AlGa4P3Sb2 in Cm, no. 8, neutral gallium interstitial (Ga_i), 30-atom cell, from the pure elements / r2SCAN+D3(BJ)+SOC / defect formation energy: 2.95 eV
LaNi2GeN in C2/c, neutral Ni vacancy, 30-atom cell, from the pure elements / r2SCAN / defect formation energy: 1.34 eV
ZrHf3S2Se6, neutral hafnium vacancy (VHf) (site 1 of 3) in a sheet, 36-atom cell, from the pure elements / r2SCAN (remark: doubtful: the cell, or its vacuum, may be too small for this result) / defect formation energy: 8.33 eV
V4TaZr in F-43m, no. 216, neutral vanadium-on-tantalum antisite, 24-atom cell, from the pure elements / optB88-vdW (remark: doubtful: it includes the strain energy of another functional's geometry) / defect formation energy: 0.72 eV
AgPdSc2 in Fm-3m, no. 225, neutral scandium-on-palladium antisite (ScPd), 32-atom cell, from the pure elements / PBEsol / defect formation energy: 2.41 eV
YAgSnTe3 in P21/m, neutral Y-on-Ag antisite, 24-atom cell, from the pure elements / PET-OMAD-S (machine-learned potential) / defect formation energy: -1.28 eV
Ga40Mo8Ge in R-3, no. 148, neutral gallium vacancy (VGa) (site 7 of 8), 49-atom cell, from the pure elements / PBEsol / defect formation energy: 1.30 eV
Sr6RhPt in P-31c, neutral Pt interstitial, 32-atom cell, from the pure elements / optB88-vdW (remark: doubtful: it includes the strain energy of another functional's geometry) / defect formation energy: -1.73 eV
PtNbS3Se in Pm, no. 6, neutral platinum vacancy (VPt), 24-atom cell, from the pure elements / LAK (remark: doubtful: it includes the strain energy of another functional's geometry) / defect formation energy: 0.05 eV
AlRh7 in Fm-3m, no. 225, neutral rhodium vacancy (VRh) (next to 12 Rh), 32-atom cell, Al-rich / r2SCAN (remark: doubtful) / defect formation energy: 1.92 eV
AlGaSe3 in R3c, no. 161, neutral gallium vacancy (VGa), 30-atom cell, from the pure elements / PET-OMAD-S (machine-learned potential) / defect formation energy: 2.93 eV
FeNa2Se2 in Ibam, no. 72, neutral iron interstitial (Fe_i), 30-atom cell, from the pure elements / r2SCAN (remark: not the ground state) / defect formation energy: 2.27 eV
RhRuSr2Si2 in P-4m2, no. 115, neutral boron at an interstitial site (B_i), 24-atom cell, from the pure elements / r2SCAN (remark: doubtful: it includes the strain energy of another functional's geometry) / defect formation energy: 1.15 eV
BeCd2HgTe4 in Pmm2, neutral Te vacancy (next to 1 Be), 32-atom cell, from the pure elements / PET-OMat-S (machine-learned potential) / defect formation energy: 1.61 eV
La5Si2Te in Fmmm, no. 69, neutral tellurium-on-silicon antisite (TeSi) (site 1 of 2), 32-atom cell, from the pure elements / PET-MAD-S 1.6 (machine-learned potential) (remark: doubtful: this method may have relaxed the cell to another structure than the given one) / defect formation energy: -1.42 eV
H4MnPO5F in P-1, no. 2, neutral oxygen vacancy (VO) (site 5 of 5), 24-atom cell, from the pure elements / rVV10 / defect formation energy: 4.11 eV
Rh2MoZr3 in P4/mmm, no. 123, neutral rhodium vacancy (VRh), 24-atom cell, from the pure elements / HSE06 (remark: doubtful: it includes the strain energy of another functional's geometry) / defect formation energy: 3.11 eV
CdSn7O8 in Pmm2, neutral H interstitial, 32-atom cell, from the pure elements / LDA (remark: doubtful: it includes the strain energy of another functional's geometry) / defect formation energy: -0.27 eV
In2NAs in P1, no. 1, neutral nitrogen vacancy (VN) (site 2 of 3), 24-atom cell, from the pure elements / PBEsol (remark: doubtful: it includes the strain energy of another functional's geometry) / defect formation energy: 1.12 eV
AlGa2InP4 in I-4, no. 82, neutral indium-on-gallium antisite (InGa) (site 1 of 2), 40-atom cell, from the pure elements / r2SCAN / defect formation energy: 0.48 eV
AgCs3F4 in Immm, no. 71, neutral cesium vacancy (VCs) (6-fold site), 32-atom cell, from the pure elements / PBEsol / defect formation energy: 3.53 eV
Fe3Co in I4/mmm, neutral Fe vacancy (site 2 of 3), 32-atom cell, Fe-rich / r2SCAN+rVV10 / defect formation energy: 2.62 eV
anti-CdI2-type CTa2, neutral boron at an interstitial site (B_i), 27-atom cell, Ta-rich / r2SCAN / defect formation energy: 0.09 eV
VMg2O3 in C2/m, no. 12, neutral oxygen vacancy (Vac_O) (next to 3 Mg and 3 V), 48-atom cell, from the pure elements / r2SCAN (remark: doubtful: it includes the strain energy of another functional's geometry) / defect formation energy: 6.29 eV
GeSi4C2 in Cm, no. 8, neutral silicon vacancy (VSi) (site 7 of 8), 42-atom cell, from the pure elements / OFR2 (remark: doubtful: it includes the strain energy of another functional's geometry) / defect formation energy: 2.01 eV
Al2Ga3Y in P-3m1, no. 164, neutral yttrium vacancy (VY), 36-atom cell, from the pure elements / LDA (remark: doubtful: it includes the strain energy of another functional's geometry) / defect formation energy: 3.78 eV
Zn2Cu9Ge in P4/mmm, no. 123, neutral copper vacancy (VCu) (site 3 of 4), 48-atom cell, from the pure elements / PBEsol / defect formation energy: 1.16 eV
Al2GaP2Sb in Imm2, no. 44, neutral aluminum vacancy (VAl) (next to 4 P), 30-atom cell, from the pure elements / OFR2 (remark: doubtful: it includes the strain energy of another functional's geometry) / defect formation energy: 4.28 eV
YTiGe in I4/mmm, neutral Ti-on-Y antisite, 30-atom cell, from the pure elements / PBEsol / defect formation energy: 0.94 eV
Al2Pd5 in P-1, no. 2, neutral palladium vacancy (VPd) (13-fold site), 28-atom cell, Al-rich / vdW-DF3-opt1 (remark: doubtful: it includes the strain energy of another functional's geometry) / defect formation energy: 0.77 eV
HfZr2S4Se2 in P-3m1, neutral S-on-Se antisite, 36-atom cell, from the pure elements / r2SCAN+D3(BJ) / defect formation energy: -0.46 eV
CoCr2 in I4/mmm, no. 139, neutral chromium-on-cobalt antisite (CrCo), 27-atom cell, Co-rich / SevenNet-0 (machine-learned potential) / defect formation energy: 0.02 eV